DFT results

We ran DD-PBE0 on HSE06 geometries on the complex formed by vanadium replacing Si and a C-on-Si antisite in 4H-carborundum (P6_3mc, No. 186) (4H polytype, charge state 0, S = 1/2, both on quasi-cubic Si sites, approximately C1 symmetry) and found that its net spin on all the C atoms is -0.04 electrons, its net spin on all the Si atoms is 0.06 electrons and its net spin on all the V atoms is 0.98 electrons.